Within ωB97M-V/SMD//B3LYP-D4, NH3-mediated Ge–Si bond hydrolysis in Ge(OH)3–SiH3 (SiGe cluster model) in water (extra explicit waters: 3, etchant: 1 M, mechanism: associative) (remark: this method missed its lab check) is found to have a free energy of the pre-reaction complex with respect to the isolated reactants at 25 °C of 20.6 kJ mol⁻¹, a free energy of TS1 (Ge–O formation with H transfer) relative to the isolated reactants at 25 °C of 42.6 kJ mol⁻¹, a Gibbs free energy of the first intermediate (adduct) relative to the separated reactants at 25 °C of 40.9 kJ mol⁻¹, a ΔG‡(TS2) with respect to the separated reactants for Ge–Si bond scission at 25 °C of 120.8 kJ mol⁻¹, a ΔG(IM2) relative to isolated reactants (bond cleaved, new group on central atom, T = 25 °C) of 112.7 kJ mol⁻¹ and a Gibbs free energy change at 25 °C from the isolated reactants to the third transition state (transfer of hydrogen) of 118.5 kJ mol⁻¹.

Within r2SCAN+rVV10, the band of the bend of CH bonded to two C and W (mixed with the bend of CH bonded to two C and three W; C-C stretch of CH bonded to two C and W; the higher in wavenumber of 2 such; one mode per cell) at the reacting site after the step RuCp2 → Ru(C5H5)* + C5H5* on bare W(110) (1.1 nm² cell) (remark: such values missed their lab check in r2SCAN+rVV10; the product may have lower forms) is found to have a harmonic normal-mode frequency of 1005 cm^-1.

gaseous Mo(NH2)4Cl was studied in ωB97X-D3(BJ), where its permanent electric dipole moment (μ) equals 5.19 D.

Within r2SCAN+rVV10 on rescaled r2SCAN geometries, the bound H–vacancy pair, with the vacancy on the B site, in HfB2 [P6/mmm] (H coordinated by 1 B, vacancy formation energy included, H referenced to gas-phase H2 and removed B to elemental B) (remark: not checked against measurements) is found to have an E_sol (no ZPE) of 2.70 eV and a dissolution energy with r2SCAN zero-point correction of 2.75 eV.

Within r2SCAN+rVV10, a gain peak (mostly the bend of OH bonded to Si; the lower in wavenumber of 2 such) in the infrared difference spectrum (after less before, reacting groups only, field normal to the surface, 20 cm-1 line width) of the step O-H* + SiMe3(NC4H8) → O-SiMe2(NC4H8)* + CH4 on a-SiO2 surface at a coverage of 4.1 OH/nm² (in-plane cell area of 1.5 nm²) (remark: not checked against measurements; one small patch, and a learned potential made the glass; the product may have lower forms) is found to have an IR intensity gained per cell (single-line equivalent at equal height) of 29 km/mol.

Within r2SCAN+rVV10, SnS2 [P-3m1] (1T polytype, uniaxial tension along [10-10], all other stress components relaxed) is found to have a gap between the layers (at 0% tensile strain) of 3.029 Å, a gap between the layers (at 1% tensile strain) of 3.023 Å, a gap between the layers (at 2.5% tensile strain) of 3.006 Å, a gap between the layers (at 5% tensile strain) of 2.967 Å, a gap between the layers (at 7.5% tensile strain) of 2.922 Å and a gap between the layers (at 10% tensile strain) of 2.883 Å.

Within transition-state theory with Eckart tunneling on r2SCAN-D4//ωB97X-D3(BJ), the protonolysis reaction RhF6 + (CH3)3CNH2 → Rh((CH3)3CNH)F5 + HF in the gas phase (remark: the same calculation in ωB97M-V missed its lab check on rates; in ωB97M-V at 300 °C it's limited by collisions, so only an upper bound; overstated, as the saddle lies below the reactants) is found to have a log10 rate constant (cm3 molecule-1 s-1, 100 °C, high-P limit) of -11.0, a log10 rate constant (cm3 molecule-1 s-1, 200 °C, high-P limit) of -11.5, a log10 rate constant (cm3 molecule-1 s-1, 300 °C, high-P limit) of -11.8 and a log10 rate constant (cm3 molecule-1 s-1, 400 °C, high-P limit) of -11.9.

An In-for-Ta substitution in TaC [Fm-3m] (element-rich limits at μi = μi(pure element) or where a vacancy formation energy reaches zero, other compounds neglected) was studied in RPBE on r2SCAN geometries (remark: not checked against measurements), where its heat of solution of bulk indium at the Ta-rich limit equals 4.30 eV and its heat of solution of bulk indium at the C-rich limit equals 3.88 eV.

A W-for-Hf substitution paired with a Si-for-Hf substitution in monoclinic HfO2 [P2_1/c] (charge -2, spin 1, about C1 symmetry, nucleus: W with 6 O at 2.02 to 2.24 Å, part of the defect and with the most spin) was studied in PBEsol on HSE06 geometries (remark: transition-metal guests' couplings missed their lab check; may be spin-contaminated; the orbital term is left out, and may be large; the isotropic part lacks core polarization), where its ¹⁸³W anisotropic HFCC (A∥ − A_iso)/2 equals 2.82 MHz.

V_O plus 2 N replacing 2 neighboring O, near the a-HfO2/a-InGa3Zn2O8 heterointerface (0.2 Å deep in a-HfO2, measured from interface 1) was studied in HISS (remark: one site in one model; a metastable level in HSE06; a nearby site is lower; a lower state of another sort isn't counted; includes a wider rearrangement of the stack; the same calculation in HSE06 missed its lab check), where its thermodynamic transition level ε(+5/+4) relative to the valence band maximum of amorphous InGa3Zn2O8 equals 1.78 eV.

Within r2SCAN on r2SCAN+rVV10 geometries, a Cl atom (in Cl4W; bonded to W, and to 2 Mo of the surface) of reacted WCl5 (split into Cl4W (on Mo and O) and Cl (on Mo)) on Mo(110), with half a layer of O in threefold hollows (2×1) (coverage 0.89 per nm²) (remark: other products may be lower) is found to have a net Bader charge of the chlorine atom in the ground state of -0.56 e, a q_Bader(Cl) with the core hole (hole charge included) of -0.04 e and an extra electrons in the adsorbate's Bader volumes with the core hole relative to the ground state (overestimate of charge transfer) of 0.63.

A Nb-for-Zr substitution paired with a N-for-O substitution in monoclinic ZrO2 (charge +1, spin 1/2, on the O site with 3 Zr at a mean 2.09 Å, about C1 symmetry, nucleus: O with 3 Zr at 2.03 to 2.18 Å, 2.81 Å from the atom with the most spin) was studied in HSE06 hybrid DFT (remark: this charge is never the stable one), where its a_iso(¹⁷O) equals -9.03 MHz, its ¹⁷O anisotropic hfi parameter (A∥ − a)/2 equals -4.86 MHz, its ¹⁷O quadrupole coupling constant equals -0.80 MHz, its EFG asymmetry parameter η equals 0.89, its ∫(ρ↑ − ρ↓) dV over the atom's Voronoi cell equals 0.028 electrons and its spin-up minus spin-down s occupation in the atom's PAW sphere equals 0.001 electrons.

Within PBE0-D3(BJ)//ωB97X-D3(BJ), the gas-phase dissociative ionization e⁻ + SbMe2Ph → SbMePh⁺ + CH3 + 2 e⁻ (remark: not checked against measurements) is found to have a 0 K thermochemical limit for the reaction of 9.43 eV.

A Co-for-Y substitution in bixbyite Y2O3 (charge +2, spin 3, on the Y site with 6 O at a mean 2.28 Å, about C1 symmetry, nucleus: O with 1 Co at 1.85 Å and 3 Y at 2.47 to 2.59 Å, 1.85 Å from the atom with the most spin) was studied in HSE06 hybrid DFT (remark: a lower, rearranged state exists), where its a_iso(¹⁷O) equals -12.4 MHz, its ¹⁷O anisotropic hfi parameter (A∥ − a)/2 equals -2.10 MHz, its ¹⁷O quadrupole coupling constant equals -3.25 MHz, its EFG asymmetry parameter η equals 0.58, its ∫(ρ↑ − ρ↓) dV over the atom's Voronoi cell equals 0.425 electrons and its spin-up minus spin-down s occupation in the atom's PAW sphere equals 0.012 electrons.

Within detailed balance with unit sticking on optB88-vdW//rev-vdW-DF2, Al(N(CH3)2)2(EtCp) adsorbed on Al-terminated NiAl(100) (remark: the same calculation in rev-vdW-DF2 missed its lab check on binding energies; an adsorbate's ring lies on the surface, and has nearly left its metal; some starts fell apart, so it may be short-lived) is found to have a desorption rate constant at 200 °C, log10(k/s⁻¹) of -23.5, a desorption rate constant at 300 °C, log10(k/s⁻¹) of -15.4 and a desorption rate constant at 400 °C, log10(k/s⁻¹) of -9.7.

The band of the bend of NH bonded to two Si (2 modes per cell) at the reacting site before the step N-H* + B2H6 → N-B2H5* + H2 on β-Si3N4(0001) with 6.0 NH2 and 6.0 NH per nm² (1.5 nm² cell) was studied in DFT (PBEsol) (remark: not checked against measurements; rough, from few k-points), where its sum of the two in-plane components of the infrared intensity per cell equals 400 km/mol.

Within HSE06 on r2SCAN geometries, an In atom (bonded to 6 O; 3.12 Å from the defect) at an O vacancy (charge +2; the missing O was bonded to 3 In; nearest metals In at 2.2 Å, In at 2.3 Å, In at 2.4 Å, In at 3.1 Å and In at 3.2 Å) in amorphous In2O3 (remark: such values missed their lab check, which had only other elements; a learned potential made the glass) is found to have a ¹¹⁵In NMR quadrupolar coupling parameter C_Q of -77 MHz.

An O atom (bonded to 1 Ga and 3 Zn at 1.90 to 2.36 Å) in non-crystalline Ga-Zn oxide of metal composition Ga:Zn = 1:5 (no defects, quench #4) was studied in r2SCAN with semicore states (remark: such values missed their lab check; a learned potential made the glass), where its oxygen-17 quadrupolar coupling C_Q equals -2.74 MHz.

Within RPBE + harmonic transition-state theory on rescaled r2SCAN geometries and vibrations, Ar migration by the interstitial mechanism in WC [P-6m2] (at rest Ar takes a site of C and pushes that atom out, in the fastest direction, nearly isotropic, under 1 bar of Ar, as if the solution stayed dilute and no compound formed) (remark: not checked against measurements; the small cell strains the interstitial, raising its energy; the small cell strains the saddle, raising its energy) is found to have a log₁₀ of the permeability Φ (atoms m⁻¹ s⁻¹) at 100 °C of -246.4, a log₁₀ of the permeability Φ (atoms m⁻¹ s⁻¹) at 400 °C of -129.7 and a log₁₀ of the permeability Φ (atoms m⁻¹ s⁻¹) at 800 °C of -75.6.

the reaction Al(CH3CH(CH2)CH3)2(dmap)* → Al(CH3CH(CH2)CH3)2* + dmap* on Al/Cu-terminated θ-CuAl2(101) (dmap: 1-dimethylamino-2-propoxide) was studied in optB88-vdW//rev-vdW-DF2 (remark: the same calculation in rev-vdW-DF2 missed its lab check; the surface itself rearranges; DFT didn't follow the whole path), where its transition-state energy relative to the adsorbed reactant equals 1.13 eV and its transition-state level on the energy profile, with the gas-phase reactant as zero equals -0.79 eV.

a Ti vacancy in a stack of monoclinic HfO2(001) between TiN(111) electrodes (in the electrode's outer plane at interface 1, at a site bonded to 1 Hf + 3 N + 1 O, 6.3×10¹³ per cm²) was studied in DFT (PBEsol) (remark: one site in one model; the defect moves or rebonds away from this site; the oxide holds a little charge at the Fermi level; only its sign was checked against measurements), where its electron injection barrier shift (positive = EWF increase) equals 0.23 eV.

Within G0W0@ωB97X-D3(BJ)//ωB97X-D3(BJ), gaseous CoCl2(PMe3) (name: dichloro(trimethylphosphine)cobalt) (remark: not checked against measurements) is found to have a negative of the energy of occupied level 13 relative to vacuum, counted from the highest, degenerate levels grouped of 11.5 eV, a negative of the energy of occupied level 14 relative to vacuum, counted from the highest, degenerate levels grouped of 11.8 eV, a negative of the energy of occupied level 15 relative to vacuum, counted from the highest, degenerate levels grouped of 12.6 eV, a negative of the energy of occupied level 16 relative to vacuum, counted from the highest, degenerate levels grouped of 12.7 eV, a negative of the energy of occupied level 17 relative to vacuum, counted from the highest, degenerate levels grouped of 12.8 eV and a negative of the energy of occupied level 18 relative to vacuum, counted from the highest, degenerate levels grouped of 13.0 eV.

Within HSE06 hybrid DFT, O interstitial near the amorphous Al2O3/amorphous InGa3Zn2O8 interface (d = 4.4 Å into a-InGa3Zn2O8 (interface 1), coordination 1 In + 2 O for charge +2 and 1 Ga + 1 In + 1 Zn for charge -2) (remark: one site in one model; its depth differs with its charge; this method missed its lab check) is found to have a thermodynamic transition level ε(+1/0) relative to the valence band maximum of amorphous Al2O3 of 0.98 eV and an E_CBM(a-Al2O3) − ε(+1/0) of 4.45 eV.

interstitial oxygen just below the Si/Ti-terminated (0001) surface of Ti5Si3 (O adlayer at 10.4 at./nm² (5 at./cell), most weakly held atom buried at its energetically preferred site 2.15–4.3 Å down, rest of the layer still on the surface) was studied in rev-vdW-DF2, where its signed vertical distance of O above the clean slab's top atoms equals -3.86 Å, its nearest-neighbor O–Ti distance equals 2.16 Å, its distance d_O–O to the nearest neighbouring O of the overlayer equals 4.95 Å and its Bader net atomic charge Q(O) equals -1.37 e.